The reaction O-Zr(NMe2)3* + N2H4 → O-Zr(NMe2)2(NHNH2)* + HNMe2 (co-reactant's ligand exchange; following O-H* + Zr(NMe2)4 → O-Zr(NMe2)3* + HNMe2; the grafted Zr is bonded to one O and one OH of the surface) on α-cristobalite SiO2(101) with 4.9 single silanols per nm² (1.63 nm² cell) was studied in r2SCAN+rVV10 (remark: the starting surface has a lower form), where its ΔE_ZPE for the forward barrier from the adsorbed state equals -0.17 eV, its ZPE correction to the TS energy (relative to separated reactants) equals -0.11 eV and its ΔZPE_ads (pre-reaction state) equals 0.06 eV.
The reaction O-H* + AlMeCl2 → O-AlCl2* + CH4 (first ligand exchange) on hydroxylated α-Al₂O₃(0001) surface bearing 15.3 bridging OH per nm² (1.37 nm² cell) was studied in r2SCAN+rVV10, where its ΔE_ZPE for the forward barrier from the adsorbed state equals -0.13 eV, its ZPE correction to the TS energy (relative to separated reactants) equals -0.07 eV, its ΔZPE_ads (pre-reaction state) equals 0.07 eV and its ΔZPVE from isolated reactants to isolated products equals -0.01 eV.
The etch step (*Ge)(*GeH)Ge(OH)2 + HF(g) → (*Ge)GeF(OH)2 + *GeH2 (HF breaking the Ge-Ge chain bond; once the site has reacted with 1 H2O) on Ge(110):H (1 H per top Ge) (1.36 nm² cell) was studied in r2SCAN+rVV10, where its ZPE(TS) − ZPE(adsorbed reactant) equals -0.16 eV, its zero-point energy correction to the TS energy with respect to the isolated reactants equals -0.08 eV, its vibrational zero-point correction to ΔE_ads of the unreacted molecule equals 0.08 eV and its zero-point energy correction to the reaction energy relative to the separated reactants equals 0.01 eV.